First-principles data

At the r²SCAN+rVV10 level, a surface Pt atom (bonded to 9 Pt, and to N of the adsorbate; 0.4 Å above the adsorbate-free surface's top heavy atom; one of 3 alike) beside intact adsorbed HfCp(NMe2)3 on clean (111) surface of platinum (adsorbed at a surface density of 0.94 × 10¹⁴ per cm²) shows a min. Pt-Pt bond distance of 2.75 Å, a longest Pt–Pt bond of 3.05 Å and a length of the Pt-N bond to the adsorbed species of 2.13 Å.